Calculated properties

DFT-PBEsol predicts that Pb2HfRuO6 in I4mm has a density of states within about 0.2 eV of the Fermi energy of 0.304 states/eV per atom and a spin polarisation of the electronic states near the Fermi level of -79.71 %.

DFT-PBEsol gives MoN2Zr in R-3m a density of states within about 0.2 eV of the Fermi energy of 0.532 states/eV per atom and a Fermi velocity averaged over the Fermi surface of 4.848 10⁵ m/s.

DFT-PBE predicts that β-nickel monoaluminide has a density of states within about 0.2 eV of the Fermi energy of 0.423 states/eV per atom, a Fermi velocity averaged over the Fermi surface of 6.949 10⁵ m/s and a relative total energy (Amm2 phase taken as zero) of -197.6 meV per atom.

DFT-PBEsol predicts that Ag2CuSn in Pmn21 (P = 20 GPa) has a density of states within about 0.2 eV of the Fermi energy of 0.220 states/eV per atom.

DFT-PBEsol gives AlAs2In3N2 in Pm (uniaxial strain ε = -2.25% along [100]) a density of states within about 0.2 eV of the Fermi energy of 0.125 states/eV per atom, an energy relative to the unstrained structure of 1.270 meV per atom and a uniaxial normal stress (compression negative) of -0.899 GPa.

DFT-PBEsol predicts that Ni2AgSn in Fm-3m has a density of states within about 0.2 eV of the Fermi energy of 0.545 states/eV per atom, a Fermi velocity averaged over the Fermi surface of 6.369 10⁵ m/s, a Hill-averaged shear modulus GH of 35.25 GPa, an E_Hill of 98.45 GPa, an elastic stiffness coefficient c11 of 169.1 GPa and an elastic stiffness coefficient c12 of 153.3 GPa.

DFT (r2SCAN) predicts that Ag3Se2 in P-421m has a density of states within about 0.2 eV of the Fermi energy of 0.874 states/eV per atom.

WC gives RuNi2Cu in P-6m2 a density of states within about 0.2 eV of the Fermi energy of 1.125 states/eV per atom and a Fermi velocity averaged over the Fermi surface of 3.083 10⁵ m/s.

MS2 gives a nanosheet of NbS2Te2W (-0.5% in-plane biaxial strain) a density of states within about 0.2 eV of the Fermi energy of 0.654 states/eV per atom.

RPBE predicts that Bi2Pt2SrZr in R3m has a density of states within about 0.2 eV of the Fermi energy of 0.124 states/eV per atom.

PBE+D3(BJ) gives Sn3CdO4 in Amm2 a density of states within about 0.2 eV of the Fermi energy of 0.057 states/eV per atom.

DFT-PBEsol predicts that Li3Au in Fm-3m has a density of states within about 0.2 eV of the Fermi energy of 0.334 states/eV per atom and a Fermi velocity averaged over the Fermi surface of 7.187 10⁵ m/s.

DFT-PBEsol gives Co4CuPdPt2 in P2/m a density of states within about 0.2 eV of the Fermi energy of 1.110 states/eV per atom, a spin polarisation of the electronic states near the Fermi level of -69.13 % and a highest spin magnetic moment among all atomic sites of 1.801 μB.

DFT-PBE predicts that CCrNTa in P3m1 has a density of states within about 0.2 eV of the Fermi energy of 0.477 states/eV per atom and a Fermi velocity averaged over the Fermi surface of 2.787 10⁵ m/s.

r²SCAN+D3(BJ) predicts that 2H-niobium diselenide in P63/mmc has a density of states within about 0.2 eV of the Fermi energy of 0.927 states/eV per atom, a Hill-averaged shear modulus GH of 22.85 GPa, an E_Hill of 58.84 GPa, an elastic stiffness coefficient c11 of 151.2 GPa, an elastic stiffness coefficient c12 of 52.57 GPa and an elastic stiffness coefficient c13 of 9.91 GPa. In experiments on it, the C11 is 106 GPa, the C12 is 14 GPa and the C13 is 31 GPa.

vdW-DF-cx gives AgAuNi4Sn4 in Pm a density of states within about 0.2 eV of the Fermi energy of 0.356 states/eV per atom.

DFT-PBEsol gives B2 RuHf in Pm-3m a density of states within about 0.2 eV of the Fermi energy of 0.233 states/eV per atom, a Fermi velocity averaged over the Fermi surface of 7.158 10⁵ m/s, a Hill-averaged shear modulus GH of 103.5 GPa, an E_Hill of 267.5 GPa, an elastic stiffness coefficient c11 of 396.6 GPa and an elastic stiffness coefficient c12 of 123.0 GPa.

DFT (LDA) gives As2BiPZn3 in P-6m2 (remark: doubtful) a density of states within about 0.2 eV of the Fermi energy of 0.139 states/eV per atom.

vdW-DF2 predicts that Ba2Sb in I4/mmm has a density of states within about 0.2 eV of the Fermi energy of 0.499 states/eV per atom.

optB88-vdW gives ZnSnS2 in P4mm (remark: doubtful) a density of states within about 0.2 eV of the Fermi energy of 0.142 states/eV per atom.

revTPSS predicts that CoNiSi3Ti in R3m has a density of states within about 0.2 eV of the Fermi energy of 0.467 states/eV per atom.

PW91 gives N2NbTa in Pmma a density of states within about 0.2 eV of the Fermi energy of 0.183 states/eV per atom.

DFT (LDA) gives C3GeSn4 in Pmm2 a density of states within about 0.2 eV of the Fermi energy of 0.221 states/eV per atom.

DFT (LDA) gives GePd4Si3 in Pm a density of states within about 0.2 eV of the Fermi energy of 0.276 states/eV per atom.